First-principles data

## Rb3Tl2I5 (C2/m), Tb on Tl's site
r2SCAN+rVV10 with HSE06 band edges results
remark: further charges may be stable
number of unpaired non-4f electrons (q = +2): 0.00
number of unpaired non-4f electrons (q = +1): 1

## orthorhombic YGaS3 (#40), Ga_Y + Y_Ga antisite pair, charge: 0
r2SCAN+rVV10 results
formation energy of a pair of neighbouring anti-site defects: 1.25 eV

## (101)-oriented tetragonal Pd3Pt2Ag surface (#123), terminated by Pd (out of PdPt) over Pt (out of PdPt) and PdAg
DFT-r2SCAN results
out-of-plane displacement of outer palladium atoms (positive away from the slab centre): -0.18 Å

## monoclinic Hf3N4 (#12), P dopant on a N site (P(N)), 4i site at (0.38, 0, 0.11)
r2SCAN with HSE06 band edges results
remark: further charges may be stable
full width at half maximum of the emission band at room temperature for electron capture at charge +1: 0.41 eV

## (10-10)-oriented hexagonal Mo15S19 surface (#176), terminated by S (out of MoS) over 2 S, 2 Mo (out of 3 Mo), Mo (out of 3 Mo), 2 S, Mo (out of MoS) and 2 S
DFT-r2SCAN results
mean in-plane tensile surface stress: 0.1 N/m

## (111)-oriented cubic ordered CoGa0.5Al0.5 surface (#225), terminated by Co over Al
DFT-r2SCAN results
work function: 4.14 eV

## zinc-blende BP (F-43m), neutral P vacancy, P-rich
DFT-r2SCAN results
formation energy: 6.04 eV

## distorted perovskite CaHfS3, neutral Hf-site vacancy (V(Hf)), Hf-rich
DFT-r2SCAN results
formation energy: 7.89 eV

## Pr2AuP3 (Pnma), (101) surface, ending in half a plane of P over P
DFT-r2SCAN results
surface energy γ: 0.88 J/m2

## (Sb0.625Cr0.375)2S3 (#1), chemically disordered alloy
r2SCAN+rVV10 results
remark: The cell didn't keep the structure that is given, since its atoms moved up to 1.1 Å from their sites, so its values are those of a distorted form
average magnitude of the local Cr spin moment (atomic spheres): 2.84 μB
average magnitude of the local S spin moment (atomic spheres): 0.06 μB

## rhombohedral Al4C3 (#166), Be dopant on an Al site (Be(Al)), multiplicity 6, Wyckoff letter c, fractional position 0, 0, 0.29
DD-RSH-CAM results
ε(0/-) − E_v: 0.09 eV
E_c − ε(0/-): 2.22 eV

## Si, Co(i) migration, 1+ charge state, unpaired electrons: 2
DFT-r2SCAN results
migration barrier for 3D percolation: 0.63 eV

## Ga7AlAs8 (F-43m), As on Ga's site, site 4a at 0 0 0
r2SCAN with HSE06 band edges results
remark: further charges may be stable
ε(2+/+) − E_v: 0.35 eV
E_c − ε(2+/+): 1.11 eV
ε(+/0) − E_v: 0.80 eV
E_c − ε(+/0): 0.66 eV

## rhombohedral HgInAsSe (#160), vanadium dopant on an In site, Δμ at the growth limit of lowest defect ΔH_f
r2SCAN+rVV10 with HSE06 band edges results
energy of formation for net charge +2 with the electron chemical potential at the VBM: 1.56 eV
energy of formation for net charge +1 with the electron chemical potential at the VBM: 1.42 eV
energy of formation for net charge 0 with the electron chemical potential at the VBM: 1.42 eV
energy of formation for net charge -1 with the electron chemical potential at the VBM: 2.49 eV

## orthorhombic InAsS3 (#36), In-site vacancy (V(In)), Δμ at the growth limit of lowest defect ΔH_f
r2SCAN+rVV10 with HSE06 band edges results
remark: further charges may be stable
energy of formation for net charge +2 with the electron chemical potential at the VBM: -0.06 eV
energy of formation for net charge +1 with the electron chemical potential at the VBM: 0.44 eV
energy of formation for net charge 0 with the electron chemical potential at the VBM: 1.44 eV
energy of formation for net charge -1 with the electron chemical potential at the VBM: 1.77 eV
energy of formation for net charge -3 with the electron chemical potential at the VBM: 2.28 eV

## AlB2-type ZrB2 (P6/mmm), (10-10) surface, ending in half a plane of Zr over B
DFT-r2SCAN results
mean in-plane tensile surface stress: 1.9 N/m